At the r2SCAN ΔSCF on r2SCAN+rVV10 geometries level, a surface Ru atom (bonded to O and 9 Ru, and to 2 C and Cr of the adsorbate; 0.9 Å below the adsorbate-free surface's top heavy atom) beside reacted Cr(CO)6 (split into C5CrO5 (on Ru) and CO (on Ru)) on (2×2)-O/Ru(0001) (0.25 ML, hcp hollow) (coverage 0.99 per nm²) (remark: its lab check passed, but had no case like this; other products may be lower) shows a Ru 3d5/2 core-level binding energy relative to EF (calibrated against one experimental peak) of 280.17 eV, a Ru 3d5/2 CLS relative to the substrate component of 0.17 eV, a Ru 3d5/2 BE shift from the substrate line (initial-state part only) of 0.17 eV and a final-state contribution to the Ru 3d5/2 core-level shift relative to the substrate peak of 0.00 eV.